monoclinic InGaTe3 (001) [#14], 11.0 Å film
functional: DFT (r2SCAN)
electron affinity: 4.2 eV

In2TeS, Se substituting for S in a sheet, 1 in 9
functional: N12
remark: doubtful
electron affinity: 4.5 eV

tetragonal ordered In0.6Ga0.4Sb (100) [#119], 4.5 Å film
functional: optPBE-vdW
electron affinity: 4.2 eV

Y2BiSbO8 [Cmmm], (010) surface, 10.8 Å film
functional: DFT (LDA)
electron affinity: 6.8 eV

B5SbAs4 [R3m], (11-20) surface, 3.4 Å film
functional: hybrid DFT (HSE06)
electron affinity: 3.9 eV

orthorhombic BaSn2O3 (001) [#74], 15.4 Å film
functional: LAK
electron affinity: 3.1 eV

Sn2PtSe6 [P-31m], sheet, 1 layer
functional: r2SCAN+rVV10
electron affinity: 4.6 eV

CsHg2GaTe4 [I222], (001) surface, 9.4 Å film
functional: hybrid DFT (HSE06)
electron affinity: 3.4 eV

In3GaPAs3 [P3m1], (11-20) surface, 10.5 Å film
functional: PBEsol+D3(BJ)
electron affinity: 4.0 eV

tetragonal Li2PbGeSe4 (100) [#121], 6.8 Å film
functional: WC
electron affinity: 4.1 eV

SrYAuSe3 [P21/m], (010) surface, 10.2 Å film
functional: r2SCAN+D3(BJ)
electron affinity: 3.8 eV

orthorhombic Li2SrAsH (100) [#63], 4.2 Å film
functional: HISS
electron affinity: 1.8 eV

rhombohedral ordered AlP0.5As0.5 (11-20) [#166], 3.6 Å film
functional: SCAN+rVV10
electron affinity: 4.4 eV

In3GaTeSe3, sheet
functional: vdW-DF-cx
remark: doubtful
electron affinity: 4.6 eV

Li2Ba2PSb [P-6m2], (11-20) surface, 7.0 Å film
functional: SCAN+rVV10
electron affinity: 2.3 eV

trigonal In4N3As (11-20) [#156], 3.7 Å film
functional: PBEsol+D3(BJ)
electron affinity: 3.8 eV

monoclinic RbCuTe3 (001) [#15], 11.5 Å film
functional: hybrid DFT (HSE06)
remark: doubtful
electron affinity: 4.8 eV

orthorhombic Ba2MgAsSb (100) [#36], 9.5 Å film
functional: HISS+SOC
electron affinity: 2.6 eV

monoclinic CsAlSe2 (001) [#15], 11.1 Å film
functional: WC
electron affinity: 2.5 eV

monoclinic Ag2HgSnS3Te (010) [#8], 4.1 Å film
functional: DFT-PBEsol
electron affinity: 4.9 eV

YNiO3 [Pnma], (001) surface, 10.3 Å film
functional: hybrid DFT (HSE06)
remark: doubtful
electron affinity: 6.0 eV

trigonal CsYMnBr6 (11-20) [#149], 14.0 Å film
functional: r2SCAN+rVV10
electron affinity: 3.3 eV

tetragonal K2NiO2 (110) [#139], 5.5 Å film
functional: r2SCAN+rVV10
electron affinity: 2.3 eV

Hg2SeTe [Pmn21], (110) surface, 4.0 Å film
functional: mBEEF
electron affinity: 3.7 eV

orthorhombic Rb2NiSb2 (100) [#63], 7.3 Å film
functional: HISS+SOC
electron affinity: 1.6 eV

orthorhombic K2PdS2 (100) [#71], 10.8 Å film
functional: HISS
electron affinity: 2.1 eV

LuMoO4Cl [P-1], (001) surface, 13.0 Å film
functional: r2SCAN+SOC
electron affinity: 5.5 eV

monoclinic ordered In0.5Ga0.5As0.5Sb0.5 (010) [#8], 4.3 Å film
functional: DFT-PBEsol
electron affinity: 3.8 eV

ZrSnTe4 [Imma], (110) surface, 8.4 Å film
functional: hybrid DFT (HSE06)
remark: doubtful: this k-mesh is coarse for a metal
electron affinity: 5.4 eV

GeBiSbTe4 [C2/m], sheet, 2 layers
functional: rev-vdW-DF2
electron affinity: 4.4 eV

orthorhombic ferrous fluoride (001) [#60], 9.8 Å film
functional: DFT-PBEsol
remark: not the ground state
electron affinity: 4.7 eV

ordered MoTeSe0.5S0.5, two-dimensional crystal
functional: SCAN
remark: doubtful
electron affinity: 3.9 eV